[r2SCAN+rVV10] K2Dy2NpSe6 [C2/m, monoclinic]: n-type DOS effective mass = 6.4 mₑ, Nc at 300 K = 4e+20 cm⁻³, energy difference from the first conduction band to the next with the same spin = 0.00 eV, hole mass = 6.1 mₑ, DOS effective mass m*_DOS (holes) = 8.9 mₑ, effective density of states for holes at T = 300 K = 6.7e+20 cm⁻³
[r2SCAN meta-GGA] V2CuAl3 [P63/mmc]: EFG Vzz (V) = -2.70 ×10²¹ V/m², EFG asymmetry parameter η at the V site = 0.00, modulus of the vanadium nuclear quadrupole coupling e²Qq/h = 3.39 MHz, frequency of the uppermost V NQR line = 0.726 MHz, EFG Vzz (Cu) = 1.58 ×10²¹ V/m², EFG asymmetry parameter η at the Cu site = 0.00